Computed values

crystal & case & functional & remark & result \\
\hline
amorphous Si2N2O with 1.7 NH2, 3.4 OH and 3.4 NH per nm² & etch step (*N)(*O)2Si(OH) + H2O(g) + H2O(g) → (*O)2Si(OH)2 + *NH + H2O(g) (H2O breaking the Si-N back bond, with a second H2O as the proton's relay), at the Si that starts bonded to O at 1.62, O at 1.63, O at 1.63 and N at 1.71 Å, whose 1.71 Å bond breaks, 1.18 nm² cell & RPBE//r2SCAN+rVV10 & not checked against measurements; its edge-sharing tetrahedra may be unusually reactive; one patch of a glass that a learned potential made; one site of one small amorphous model; the surface is metastable, as it has a lower form & overall reaction energy (isolated reactants to isolated products) 0.32 eV; ΔE$_{rxn}$ from isolated reactants to adsorbed products (before desorption) 0.07 eV; energy required to desorb the volatile reaction product 0.25 eV \\
monoclinic hafnium oxide & Pd$_\text{Hf}$, charge -3, spin 1/2, about C1 symmetry, nucleus: Hf with 7 O at 2.05 to 2.32 Å, 2.91 Å from the atom with the most spin & HSE06 hybrid DFT & hardly checked against measurements for such a metal; the isotropic part lacks core polarization & ¹⁷⁷Hf isotropic hyperfine parameter a$_{iso}$ -4.15 MHz; ¹⁷⁷Hf anisotropic hyperfine parameter b (A∥ = a + 2b) 0.23 MHz \\